Calculated properties

Compound  Symmetry  System  Theory  Remark  Result
rutile TiO2 with 2 Ga for Ti and 1 O vacancy in 8 formula units  -  lowest arrangement found, (110) film clamped to the lattice of MoO2, space group P1  LDA  not checked against measurements; for one orientation of the dopants  strain energy relative to the stress-free cell 184.2 meV per formula unit; mean in-plane stress (positive if tensile) -5.0 GPa; strain imposed on the film's plane through the basal lattice constant (positive if tensile) 5.82 %; strain imposed on the film's plane through lattice constant c (positive if tensile) -6.38 %
the reaction Ru(acac)3* → Ru(CH3C(O)CC(CH3)O)(acac)2* + H* on Al-terminated RuAl(100)  -  acac: acetylacetonate  optB88-vdW//rev-vdW-DF2  this method puts whole depositions too far uphill; close to its periodic image, so may depend on the cell's size  reaction energy (each species adsorbed separately) -2.63 eV
otherwise clean Si0.5Ge0.5(001)-2×1, strained to the lattice of Si (−2.0%)  -  reaction SiH3* → SiH2* + H* (decomposition of an adsorbed fragment; the group's H moves to a surface Si atom that is three or more bonds from its site, and its Si atom bonds to a surface Ge atom that is two bonds from its site) at the two atoms of one dimer (Si-SiH3 and Si-H), 2.36 nm² cell  rev-vdW-DF2//r2SCAN+rVV10  not checked against measurements; one random arrangement of the alloy; the reference surface relaxed to a lower form  reaction energy (to the product, at the best site found) -0.22 eV
pre-reactive complex for the silylation reaction AlF3 + SiH2Cl2 → Al(SiHCl2)F2 + HF in the gas phase  -  multiplicity = 1  ωB97X-D3(BJ)  -  entropy at 298 K and 1 bar relative to the separated reactants -146.4 J/(mol K); Al-Cl distance (additional bond between the two reactants) 2.38 Å; Al-Cl Mayer bond order (additional bond between the two reactants) 0.48; total Hirshfeld charge on the first reactant's atoms -0.26 e
IGZO  P2/m, No. 10  N-Ga pair (N(O)–Ga(Zn)), Ga and Zn ordered in rows, charge +1, spin 1/2, on the O site with 2 Ga and 2 Zn at a mean 2.03 Å, about Cs symmetry, nucleus: In with 6 O at 2.14 to 2.22 Å, 3.22 Å from the atom with the most spin  HSE06  the isotropic part lacks core polarization  principal ¹¹⁵In hyperfine value (smallest in size) -21.7 MHz; principal ¹¹⁵In hyperfine value (middle in size) -21.8 MHz; principal ¹¹⁵In hyperfine value (largest in size) -22.8 MHz
Cl-passivated Si(110)  -  reaction SiH2(g) + Cl* → SiH2Cl* (insertion in a surface bond) at a surface Si atom, A = 1.25 nm² per surface cell  HSE06-D3(BJ)//r2SCAN+rVV10  not checked against measurements; a structure isn't fully relaxed; includes the strain of a crowded layer  transition-state energy (relative to the separated reactants) -0.14 eV
the gas-phase dissociation Ta(vinyl)F4⁻ → Ta(vinyl)F3⁻ + F  -  -  ωB97M-V//ωB97X-D3(BJ)  not checked against measurements  dissociation energy at 0 K 6.01 eV
polar Pca2₁ Hf0.5Zr0.5O2 with anion-site N at 3.12% and charge-compensating O vacancies at 1.56% of the O sites  -  stress-free, one Hf16Zr16O61N2 SQS, homogeneous ferroelectric reversal, oxygen shifting across the cation planes via the Pbcm phase  r2SCAN+rVV10  not checked against measurements  switching barrier 163.8 meV per formula unit; energy of the reversed state relative to the start, with the dopants left in place 18.0 meV per formula unit; spontaneous polarization (half the charge switched along c) 67.3 μC/cm²
W_6 cluster on the clean Ti-terminated TiN(111) surface  -  lowest-energy structure found, unreacted with the surface  RPBE  the same calculation in r2SCAN+rVV10 missed its lab check; a larger cell may hold a lower, longer shape; the slab's magnetism may be an artefact  energy per atom relative to the bulk metal 1.27 eV; binding energy per atom against free atoms (positive if bound) 6.39 eV; energy to split into adsorbed clusters of 4 and 2 atoms 1.38 eV; energy to split into adsorbed clusters of 3 and 3 atoms 1.62 eV
bare Mo(110)  -  bis(acetylacetonato)dioxomolybdenum adsorbed on a full inhibitor layer of acetylacetone (enol) (bound by Hacac → C5H7O2* + ½ H2; 3.3 per nm²), 1.54 nm² cell  r2SCAN+rVV10  -  shortest distance from the molecule's O to an inhibitor's H 2.33 Å; height of the precursor's Mo above the undisturbed layer's top heavy atom 2.8 Å; net Bader charge of the adsorbed molecule -0.16 e
amorphous Si3N4 film surface with NH2 and NH site densities of 4.3 and 4.3 nm⁻², respectively  -  tricarbonyl(trimethylenemethane)ruthenium adsorbed on a full inhibitor layer of 2,2,6,6-tetramethyl-3,5-heptanedione (enol) (bound by Hthd + NH2* → C11H19O2* + NH3; 1.7 per nm²), A = 1.16 nm² per cell  optB88-vdW//r2SCAN+rVV10  not checked against measurements; one patch of a glass that a learned potential made; the slab has a lower form  molecular adsorption energy (negative if bound) -0.69 eV
gaseous Hf(MeCp)Me  -  name: methyl(methylcyclopentadienyl)hafnium  ωB97M-V without VV10//ωB97X-D3(BJ)  not checked against measurements; spin-contaminated  mean static electronic polarizability 20.6 Å³